Simulation summary

- beta-Si₃N₄, P–vacancy complex (P(Si)–V(N)), +1 charge state, spin-1/2, at the N site with 3 Si neighbors at an average distance of 1.74 Å, near-C1 symmetry: HSE06 (remark: this charge is never the stable one) combined contribution of all nitrogen atoms to the net spin magnetisation 0.34 electrons, combined contribution of all phosphorus atoms to the net spin magnetisation 0.28 electrons, combined contribution of all silicon atoms to the net spin magnetisation 0.38 electrons